{"compound": "FrAgCu2TeSe", "space_group": "Cm", "system": "SL with (m, n) = (1, 1)", "method": "DFT-PBEsol", "static εr": 7.7}
{"compound": "Ni6SnPb", "space_group": "Cmmm", "method": "DFT-r2SCAN", "Pb–neighbour distance averaged over the 12 closest atoms [Å]": 2.649}
{"compound": "Ba2ScO3", "space_group": "Immm", "system": "uniaxial strain ε = +1.5% along [001]", "method": "DFT-PBEsol", "atomic volume [A^3/atom]": 18.0}
{"compound": "NiPd3Co4", "space_group": "C222", "method": "PBEsol+SOC", "D(E) averaged from about 0.2 eV below to about 0.2 eV above EF [states/eV per atom]": 1.137, "largest atomic spin magnetic moment [μB]": 1.892, "maximum on-site orbital magnetic moment (absolute value) [μB]": 0.100}
{"compound": "In2Ga3AsSb4", "space_group": "R3m", "method": "PET-OMat-S+D3(BJ) (machine-learned potential)", "lowest optical phonon frequency at Γ (imaginary shown as negative) [cm⁻¹]": 26.21, "average lattice thermal conductivity at 300 K [W/mK]": 5.782, "lattice thermal conductivity perpendicular to the c axis at 300 K [W/mK]": 6.511, "lattice thermal conductivity (κxx + κyy + κzz)/3 at 300 K with one isotope per element [W/mK]": 5.817}
{"compound": "Nb2MoRu4Ag", "space_group": "P4/mmm", "method": "MACE-MPA-0 (machine-learned potential)", "ΔEf [eV per atom]": 0.01}
{"compound": "Pd2InSn", "space_group": "P4/mmm", "method": "WC", "D(E) averaged from about 0.2 eV below to about 0.2 eV above EF [states/eV per atom]": 0.316}
{"compound": "lanthanum diarsenide", "space_group": "P21/c", "method": "DFT-PBEsol", "remark": "doubtful: the gap is so narrow that the bands may be crossed or inverted", "calculated band gap [eV]": 0.03}
{"compound": "Cs2SiS3", "space_group": "C2/m", "system": "uniaxial strain ε = -2.25% along [010]", "method": "SCAN0", "calculated direct band gap [eV]": 5.004}
{"compound": "Sc2InSbTe6", "space_group": "Cm", "method": "rVV10", "ΔEf [eV per atom]": -0.65}
{"compound": "HfZr2SiO8", "space_group": "P-42m", "method": "DFT-r2SCAN", "remark": "doubtful: two programs disagree under PBEsol", "hole conductivity effective mass (directional harmonic mean) [m0]": 3.014}
{"compound": "MgCd3S3Se", "space_group": "P3m1", "method": "SCAN0", "calculated band gap [eV]": 2.90}
{"compound": "ScNi2", "space_group": "Fd-3m", "method": "DFT-PBEsol", "λ": 0.250, "electron mean free path (EMFP) at 300 K [nm]": 5.746}
{"compound": "Hf3CP2", "space_group": "Immm", "method": "DFT-PBEsol", "atomic volume [A^3/atom]": 15.7}
{"compound": "Li5InO4", "space_group": "P2/m", "method": "DFT-PBEsol", "remark": "without LO-TO splitting", "ω_max(Γ) [cm⁻¹]": 613}
{"compound": "BaPtGa", "space_group": "P63/mmc", "method": "SevenNet-l3i5 (machine-learned potential)", "elastic stiffness c44 [GPa]": 14.00, "Voigt-Reuss-Hill Poisson ratio ν_VRH": 0.408, "polycrystalline longitudinal sound velocity [km/s]": 2.828, "transverse acoustic velocity vT in polycrystalline form [km/s]": 1.116, "Debye temperature derived from elastic moduli [K]": 124.5}